tetragonal PdRuSrGe<sub>2</sub> in I-4m2, tetragonal was studied in r²SCAN, where its reflectance (450 nm) equals 46 %, its reflectance (550 nm) equals 43 %, its reflectance (633 nm) equals 46 % and its reflectance (650 nm) equals 46 %.
Within r²SCAN, Y5Ge3 in P63/mcm is found to have a reflectance (450 nm) of 48 %, a reflectance (550 nm) of 45 %, a reflectance (633 nm) of 47 % and a reflectance (650 nm) of 47 %.
Within r²SCAN, Fe3Co4Rh in P4/mmm is found to have a reflectance (450 nm) of 53 %, a reflectance (550 nm) of 56 %, a reflectance (633 nm) of 59 % and a reflectance (650 nm) of 59 %.
Within r²SCAN, rhombohedral InAuPdLa in R3m, rhombohedral is found to have a reflectance (450 nm) of 35 %, a reflectance (550 nm) of 43 %, a reflectance (633 nm) of 56 % and a reflectance (650 nm) of 59 %.
SrPtP2 in P2/m was studied in r²SCAN, where its reflectance (450 nm) equals 40 %, its reflectance (550 nm) equals 40 %, its reflectance (633 nm) equals 44 % and its reflectance (650 nm) equals 43 %.
monoclinic GaHg<sub>2</sub>Cl in P2<sub>1</sub>/m, monoclinic was studied in r2SCAN+rVV10, where its reflectance (450 nm) equals 56 %, its reflectance (550 nm) equals 48 %, its reflectance (633 nm) equals 43 % and its reflectance (650 nm) equals 42 %.
trigonal Ti<sub>4</sub>CNS<sub>2</sub> in P-3m1, trigonal was studied in r²SCAN, where its reflectance (450 nm) equals 37 %, its reflectance (550 nm) equals 52 %, its reflectance (633 nm) equals 52 % and its reflectance (650 nm) equals 52 %.
hexagonal HoCo6Ge6 in P6/mmm was studied in r²SCAN, where its reflectance (450 nm) equals 47 %, its reflectance (550 nm) equals 47 %, its reflectance (633 nm) equals 46 % and its reflectance (650 nm) equals 45 %.
Within r²SCAN, B19 RhMo is found to have a reflectance (450 nm) of 65 %, a reflectance (550 nm) of 62 %, a reflectance (633 nm) of 60 % and a reflectance (650 nm) of 59 %.
Within r²SCAN, tetragonal Ag<sub>2</sub>Mg<sub>9</sub>Sr in I4<sub>1</sub>/amd, tetragonal is found to have a reflectance (450 nm) of 77 %, a reflectance (550 nm) of 75 %, a reflectance (633 nm) of 77 % and a reflectance (650 nm) of 77 %.
Within r²SCAN, La2Ir3GaAl4 in P-4m2 is found to have a reflectance (450 nm) of 56 %, a reflectance (550 nm) of 51 %, a reflectance (633 nm) of 54 % and a reflectance (650 nm) of 55 %.
monoclinic Au<sub>6</sub>RhHf<sub>2</sub> in C2/m, monoclinic was studied in r²SCAN, where its reflectance (450 nm) equals 50 %, its reflectance (550 nm) equals 51 %, its reflectance (633 nm) equals 52 % and its reflectance (650 nm) equals 53 %.
Within r²SCAN, Zn7Ga3 in C2/m is found to have a reflectance (450 nm) of 80 %, a reflectance (550 nm) of 78 %, a reflectance (633 nm) of 76 % and a reflectance (650 nm) of 75 %.
tetragonal PtNi<sub>2</sub>Zr in I-4m2, tetragonal was studied in r²SCAN, where its reflectance (450 nm) equals 58 %, its reflectance (550 nm) equals 56 %, its reflectance (633 nm) equals 51 % and its reflectance (650 nm) equals 51 %.
Within r²SCAN, monoclinic Sn<sub>4</sub>InCu in C2/c, monoclinic is found to have a reflectance (450 nm) of 80 %, a reflectance (550 nm) of 80 %, a reflectance (633 nm) of 81 % and a reflectance (650 nm) of 81 %.
tetragonal Pd<sub>2</sub>SrSi<sub>2</sub> in I4/mmm, tetragonal was studied in r²SCAN, where its reflectance (450 nm) equals 36 %, its reflectance (550 nm) equals 55 %, its reflectance (633 nm) equals 67 % and its reflectance (650 nm) equals 66 %.